a-InGaZnO4 (cooling rate 3 K/ps), In atom (neighbours O at 2.05, 2.15 and 2.33 Å; nearest metal Ga at 3.20 Å; 1.7 Å from the defect) with the most spin in its sphere at an O vacancy (charge +1; the missing O was bonded to 1 In, 1 Ga and 2 Zn; nearest metals In at 1.7 Å, Ga at 2.0 Å, Zn at 2.3 Å, Zn at 2.6 Å and Ga at 3.5 Å) by r²SCAN (remark: a learned potential made the glass; this form is never the stable one in HSE06) -> s-orbital spin population in the atom's PAW sphere 0.200 electrons, p component of the local spin magnetization in the PAW sphere 0.113 electrons, local d spin magnetization in the PAW sphere -0.007 electrons
amorphous Ga-Zn oxide (Ga:Zn = 5:1), Ga atom (neighbours O at 1.88, 1.89, 1.89 and 1.89 Å; nearest metal Ga at 2.99 Å; 1.97 Å from the defect) at an O vacancy (charge +1; the missing O was bonded to 3 Ga; nearest metals Ga at 1.8 Å, Ga at 2.0 Å, Ga at 2.3 Å, Ga at 3.2 Å and Ga at 3.7 Å) by r²SCAN (remark: a learned potential made the glass; this form is never the stable one in HSE06) -> s-orbital spin population in the atom's PAW sphere 0.014 electrons, p component of the local spin magnetization in the PAW sphere 0.013 electrons, local d spin magnetization in the PAW sphere 0.007 electrons
amorphous 1:3:2 indium-gallium-zinc oxide, O atom (neighbours Ga at 1.84 Å (which has 4 O), Ga at 1.87 Å (3 O), Ga at 1.93 Å (5 O); 2.26 Å from the defect) at an O vacancy (charge +1; the missing O was bonded to 1 Ga and 3 Zn; nearest metals Zn at 1.4 Å, Ga at 1.6 Å, Ga at 3.2 Å, Zn at 3.2 Å and Ga at 3.6 Å) by r²SCAN (remark: a learned potential made the glass; this form is never the stable one in HSE06) -> s-orbital spin population in the atom's PAW sphere 0.005 electrons, p component of the local spin magnetization in the PAW sphere 0.060 electrons
amorphous InGaO_x (In/Ga = 1/5), O atom (neighbours Ga at 1.93 Å (which has 4 O), Ga at 2.17 Å (6 O), In at 2.19 Å (6 O), In at 2.36 Å (6 O); 2.62 Å from the defect) at an O vacancy holding two H (charge +1; as H2; the missing O was bonded to 3 Ga; nearest metals Ga at 2.2 Å, Ga at 2.2 Å, Ga at 2.5 Å, In at 3.5 Å and Ga at 3.7 Å) by HSE06 on r2SCAN geometries (remark: a learned potential made the glass; it may ionize in a larger cell; this form is never the stable one in HSE06) -> s-orbital spin population in the atom's PAW sphere 0.005 electrons, p component of the local spin magnetization in the PAW sphere 0.040 electrons
amorphous GaZnO_x (Ga/Zn = 1/5), O atom (neighbours Ga at 1.80 Å (which has 3 O), Zn at 1.94 Å (4 O), Zn at 2.00 Å (5 O); 3.05 Å from the defect) at an O vacancy (charge +1; the missing O was bonded to 2 Ga and 1 Zn; nearest metals Ga at 1.4 Å, Ga at 1.7 Å, Zn at 2.6 Å, Zn at 3.1 Å and Zn at 3.2 Å) by LAK on r2SCAN geometries (remark: a learned potential made the glass; the structure isn't a minimum in HSE06; this form is never the stable one in HSE06) -> s-orbital spin population in the atom's PAW sphere 0.003 electrons, p component of the local spin magnetization in the PAW sphere 0.066 electrons
amorphous 1:1:4 indium-gallium-zinc oxide, O atom (neighbours Ga at 1.84 Å (which has 4 O), Zn at 1.86 Å (3 O), In at 2.14 Å (5 O); 2.74 Å from the defect) at an O vacancy (charge +1; the missing O was bonded to 1 In and 3 Zn; nearest metals Zn at 1.7 Å, Zn at 1.7 Å, Zn at 1.9 Å, In at 2.4 Å and Ga at 3.6 Å) by r²SCAN (remark: a learned potential made the glass; this form is never the stable one in HSE06) -> s-orbital spin population in the atom's PAW sphere 0.003 electrons, p component of the local spin magnetization in the PAW sphere 0.049 electrons
amorphous GaZnO_x (Ga/Zn = 1/1), O atom (neighbours Ga at 1.86 Å (which has 4 O), Ga at 1.87 Å (4 O), Zn at 2.01 Å (4 O); 2.56 Å from the defect) at interstitial H (charge 0; as H on metal; nearest metals Zn at 1.7 Å, Zn at 2.0 Å, Ga at 3.0 Å, Ga at 3.1 Å and Ga at 3.1 Å) by LAK on r2SCAN geometries (remark: a learned potential made the glass; this form is never the stable one in HSE06) -> s-orbital spin population in the atom's PAW sphere 0.006 electrons, p component of the local spin magnetization in the PAW sphere 0.087 electrons
amorphous 3:1:2 indium-gallium-zinc oxide, H atom (neighbours Zn at 1.72 Å (which has 4 O), Zn at 1.89 Å (5 O); nearest O at 2.04 and 2.38 Å) with the most spin in its sphere at interstitial H (charge 0; as H on metal; nearest metals Zn at 1.7 Å, Zn at 1.9 Å, Zn at 2.7 Å, In at 3.0 Å and Zn at 3.1 Å) by r²SCAN (remark: a learned potential made the glass; the structure isn't a minimum in HSE06; this form is never the stable one in HSE06) -> s-orbital spin population in the atom's PAW sphere 0.214 electrons